[r2SCAN Berry phase and orbital centroids] C_B(0,-1) C_B(0,0) C_B(1,0) C_N(-1,-2) C_N(0,-1) C_N(0,-2) defect in hBN under (−1, −1)% strain: excited-to-ground-state difference in static dipole moment (Δμ) = 14.0 D